Computed values

Pt-Cu compound PtCu5 (Cmmm), +1% uniaxial strain along [001] by PET-OMAD-S (machine-learned potential) -> energy relative to the unstrained cell 0.349 meV/atom, uniaxial stress, positive in tension 0.925 GPa
S5SeW3 (Cm), +3% biaxial strain in the (001) plane by PET-OMat-S+D3(BJ) (machine-learned potential) -> energy relative to the unstrained cell 25.28 meV/atom, mean in-plane stress, positive in tension 7.229 GPa
Ta-Cu-Al compound TaCuAl2 (I4/mmm), +3.38% shear strain between [100] and [001] by EAM (force field) -> energy relative to the unstrained cell 1.937 meV/atom, shear stress 1.185 GPa
corundum-type In2O3, -2.4% biaxial strain in the (0001) plane, other dimensions held by DFT (PBEsol) -> energy relative to the unstrained cell 22.02 meV/atom, mean in-plane stress, positive in tension -11.65 GPa
Nb4AsP3 (Cm), +2% biaxial strain in the (001) plane by MACE-MPA-0 (machine-learned potential) -> energy relative to the unstrained cell 12.38 meV/atom, mean in-plane stress, positive in tension 5.913 GPa
scandium gallium indium oxide ScGaIn2O6 (R3), +3.6% shear strain between [11-20] and [0001] by PET-OMat-S+D3(BJ) (machine-learned potential) -> energy relative to the unstrained cell 3.226 meV/atom, shear stress 2.341 GPa
α-quartz SiO2 (P3121), +2% biaxial strain in the (11-20) plane by BKS (force field) -> energy relative to the unstrained cell 3.445 meV/atom, mean in-plane stress, positive in tension 2.112 GPa
C6Si5Sn (P3m1), +1.5% uniaxial strain along [11-20] by SevenNet-l3i5 (machine-learned potential) -> energy relative to the unstrained cell 2.415 meV/atom, uniaxial stress, positive in tension 4.535 GPa
ilmenite NaNbO3, +2% uniaxial strain along [11-20], other dimensions held by PET-OMat-S (machine-learned potential) -> energy relative to the unstrained cell 2.985 meV/atom, uniaxial stress, positive in tension 3.519 GPa
As2In6P3Sb (P3m1), -1% biaxial strain in the (0001) plane by PW91 -> energy relative to the unstrained cell 1.952 meV/atom, mean in-plane stress, positive in tension -1.128 GPa
Pb3S2Se (P-3m1), -3% biaxial strain in the (0001) plane by DFT (PBEsol) -> energy relative to the unstrained cell 12.45 meV/atom, mean in-plane stress, positive in tension -2.498 GPa
AsNb2P3Ta2 (Cm), -2.4% biaxial strain in the (010) plane by DFT (PBEsol) -> energy relative to the unstrained cell 19.98 meV/atom, mean in-plane stress, positive in tension -8.412 GPa
MgPd3 (Cmmm), -3.6% uniaxial strain along [001] by MACE-MPA-0 (machine-learned potential) -> energy relative to the unstrained cell 5.678 meV/atom, uniaxial stress, positive in tension -3.523 GPa
cadmium mercury selenide CdHgSe2 (P3m1), -3% biaxial strain in the (11-20) plane by PET-MAD-S 1.6 (machine-learned potential) -> energy relative to the unstrained cell 9.529 meV/atom, mean in-plane stress, positive in tension -1.667 GPa
Cu3Au-type Pt3Ti, +1.2% biaxial strain in the (001) plane by MACE-MPA-0 (machine-learned potential) -> energy relative to the unstrained cell 4.737 meV/atom, mean in-plane stress, positive in tension 4.004 GPa
GaInPSb (Pmm2), -1.6% biaxial strain in the (001) plane by DFT (PBE) -> energy relative to the unstrained cell 3.834 meV/atom, mean in-plane stress, positive in tension -1.358 GPa
Sc2In3GaN6 (Cm), -2.4% biaxial strain in the (001) plane by DFT (PBEsol) (remark: doubtful) -> energy relative to the unstrained cell 16.36 meV/atom
α-OSn (P4/nmm), +1.2% biaxial strain in the (001) plane by PBE+D3 -> energy relative to the unstrained cell 2.389 meV/atom, mean in-plane stress, positive in tension 1.751 GPa
CuAu-I ordered As2GaIn, +1.6% biaxial strain in the (001) plane, other dimensions held by DFT-LDA -> energy relative to the unstrained cell 5.541 meV/atom, mean in-plane stress, positive in tension 2.157 GPa
Cd5HgZn2Se8 (P3m1), +1% uniaxial strain along [0001] by DFT (PBE) -> energy relative to the unstrained cell 0.507 meV/atom, uniaxial stress, positive in tension 0.651 GPa
alpha-Li2O, +1% biaxial strain in the (111) plane by DFT (r2SCAN) -> energy relative to the unstrained cell -0.014 meV/atom, mean in-plane stress, positive in tension 1.315 GPa
Y2GeSiO7 (Cm), +1% biaxial strain in the (001) plane by DFT (PBEsol) -> energy relative to the unstrained cell 1.442 meV/atom, mean in-plane stress, positive in tension 1.829 GPa
tin platinum selenide Sn3PtSe8 (P-3m1), +2% biaxial strain in the (0001) plane by rev-vdW-DF2 -> energy relative to the unstrained cell 6.648 meV/atom, mean in-plane stress, positive in tension 2.107 GPa
scandium indium nitride ScInN2 (Pmm2), +0.75% biaxial strain in the (001) plane by DFT (PBEsol) -> energy relative to the unstrained cell 1.559 meV/atom, mean in-plane stress, positive in tension 2.998 GPa
lanthanum bismuth oxide LaBi3O8 (Cm), +3% biaxial strain in the (100) plane by MACE-MPA-0 (machine-learned potential) -> energy relative to the unstrained cell 13.99 meV/atom, mean in-plane stress, positive in tension 4.326 GPa
Zn3Ga2O6 (R3m), +4.5% shear strain between [11-20] and [1-100] by MACE-MPA-0 (machine-learned potential) -> energy relative to the unstrained cell 2.653 meV/atom, shear stress 1.627 GPa
LuPtSn (P-62m), +3% biaxial strain in the (0001) plane by PET-MAD-S 1.6 (machine-learned potential) -> energy relative to the unstrained cell 15.06 meV/atom, mean in-plane stress, positive in tension 3.705 GPa
β-CSi, +1.5% biaxial strain in the (001) plane by GFN1-xTB (tight binding) -> energy relative to the unstrained cell 5.429 meV/atom, mean in-plane stress, positive in tension 5.076 GPa
lutetium scandium tantalum oxide LuScTa2O8 (Cm), -3% uniaxial strain along [100] by DFT (r2SCAN) -> energy relative to the unstrained cell 8.388 meV/atom, uniaxial stress, positive in tension -6.011 GPa
gallium aluminum oxide GaAl3O6 (R3), +4.5% uniaxial strain along [0001] by PET-OMAD-S (machine-learned potential) -> energy relative to the unstrained cell 19.56 meV/atom, uniaxial stress, positive in tension 15.88 GPa
O4SiSn (Cmmm), -0.5% uniaxial strain along [001] by DFT (PBE) -> energy relative to the unstrained cell 0.320 meV/atom, uniaxial stress, positive in tension -1.760 GPa
GeN8Si5 (Pm), -1.5% uniaxial strain along [001] by DFT (PBE) -> energy relative to the unstrained cell 2.396 meV/atom, uniaxial stress, positive in tension -4.394 GPa